DFT results

When Mo2WB2 (P4/mbm) is calculated with DFT (r2SCAN), the volumetric mass density is 11.56 g cm⁻³, the decomposition energy (negative if stable) is 56 meV atom⁻¹, the energy of cohesion is 6.69 eV/atom and the electronic density of states at the Fermi level N(E_F) is 0.46 per eV per atom.

We ran DFT (r2SCAN) on NpBeBaN3 (Cmcm) and found that its formation energy from the elements is -1.29 eV/atom.

When HgMgTl2F6 (Fm-3m) is calculated with DFT (r2SCAN), the magnetic moment per atom is 0.00 μ_B/atom.

When EuPF6Cl (R3m) (transition: Curie) is calculated with r²SCAN+rVV10 fit to orders, Monte Carlo, the Curie temperature from energy mapping is 6 K.

We ran DFT (r2SCAN) on FePbO3 (R3) and found that its calculated E_gap is 0.41 eV.

When VK2Se3 (Cmc21) is calculated with DFT-PBE, the magnetic moment per atom is 0.17 μ_B/atom.

We ran r²SCAN+rVV10 on diindium tritelluride (P21) and found that its formation energy from the elements is -0.38 eV/atom. As measured, In2Te3 (ZnS type, F-43m) has a formation enthalpy of -199 kJ/mol (298 K).

When BiHgO2I (P4mm) is calculated with hybrid DFT (HSE06), the calculated E_gap is 2.50 eV.

We ran r²SCAN+rVV10 on MgMnO4H2 (P21/c) and found that its V/N is 7.6 Å3/atom.

When cesium hexafluorotantalate(V) (Fm-3m) is calculated with DFT-PBE, the calculated minimum direct energy gap is 6.55 eV.

When MgVO2 (R-3m) is calculated with DFT (r2SCAN), the magnetic moment per atom is 0.00 μ_B/atom.

We ran hybrid DFT (HSE06) on Nb3Ba2RbO10 (Cmcm) and found that its calculated minimum direct energy gap is 2.96 eV.